At the PBEsol level, the (10-10) surface of Ba2PrSbO6 in R-3 (3.5 Å film) shows an ionization energy of 3.33 eV. According to PBEsol, the (100) surface of Mg2HfO4 in C2/m (15.8 Å film) has an ionization energy of 6.32 eV. At the r²SCAN+D3(BJ) level, the (010) surface of Ca5ZnO6 in C2/m (10.0 Å film) shows an ionization energy of 3.48 eV. According to HSE06, a tetragonal NbCs$_{2}$SeCl$_{5}$(100) slab in I4mm (thickness t = 7.3 Å) has an ionization energy of 6.97 eV. At the PBEsol level, the (11-20) surface of BeZnS2 in Cm (7.2 Å film) shows an ionization energy of 6.31 eV. According to mTASK, a sheet of HfSn2Se6 in P-31m (2 layers) has an ionization energy of 6.50 eV. According to mTASK, a cubic SnPo(110) slab in F$\bar{4}$3m (thickness t = 10.2 Å) has an ionization energy of 4.82 eV. According to HSE06, a triclinic copper tungstate(110) slab in P$\bar{1}$ (thickness t = 3.4 Å) (remark: not the ground state) has an ionization energy of 8.56 eV. According to rVV10, a two-dimensional crystal of monoclinic TaNaBr$_{6}$ in C2/m (1 ML) has an ionization energy of 6.95 eV. At the r²SCAN+D4 level, a two-dimensional crystal of rhombohedral Bi$_{2}$S$_{2}$Se in R$\bar{3}$m (2L) shows an ionization energy of 6.42 eV. According to r²SCAN+D3(BJ), a sheet of CaPS3 in R-3 (3 layers) has an ionization energy of 7.07 eV. According to rSCAN, the (010) surface of GaAl2AsSb2 in Cm (4.2 Å film) has an ionization energy of 5.44 eV.